Formula & Symmetry & Case & Method & WF [eV] \\
\hline
orthorhombic As2 Cr1(010) surface & Cmc2_1, no. 36 & t_film = 17.0 Å & BLYP+U & 4.9 \\
monoclinic Ni1 Pt3 Ta1(001) surface & C2/c, no. 15 & t_film = 8.9 Å & PBEsol & 5.2 \\
tetragonal Ru2 Ta3 W1(101) surface & P4/mmm, no. 123 & t_film = 9.0 Å & r2SCAN+SOC & 4.3 \\
Cu3Au-type PtNi3(311) surface & - & t_film = 5.4 Å & r²SCAN & 4.7 \\
Mg4YPt5 & P4/mmm & (110) surface, 9.4 Å film & r²SCAN & 4.0 \\
orthorhombic O4 Sc1 W1(010) surface & Cmmm, no. 65 & t_film = 3.5 Å & MS-PBEl & 3.3 \\
Ta5W & Cmmm & (100) surface, 13.8 Å film & r2SCAN+SOC & 4.8 \\
rhombohedral Ba1 La1 Te2(11-20) surface & R-3m, no. 166 & t_film = 11.6 Å & r²SCAN & 2.3 \\